RhAg2Cl6 in #148, neutral rhodium-on-silver antisite defect, 36-atom cell, from the pure elements
functional: OFR2
remark: doubtful: it includes the strain energy of another functional's geometry
defect formation energy: -1.02 eV

Pd7V5 in #12, (100) surface plane, 4.1 Å film
functional: r²SCAN
remark: doubtful: the cells may be in different spin or electronic states, so their differences needn't come from the stated change
surface energy: 1.90 J/m²

pyroxene ZnCaGe2O6, gallium atom occupying a germanium lattice site, 1 in 8
functional: HSE06
calculated widest gap near the Fermi level: 2.499 eV
calculated gap between filled and empty levels: 1.923 eV
net spin moment of the cell: 1 μB
largest spin moment on one atom: 0.795 μB

Rb2PdH2 in I4/mmm
functional: PET-OMat-S (machine-learned potential)
lowest optical phonon at the zone centre (negative if imaginary): 45.09 cm⁻¹